| Compound | Symmetry | Method | ΔE_CO* (RPBE) [eV] |
|---|---|---|---|
| Ir4ZnGa3(112) | P4/mmm | RPBE | -1.94 |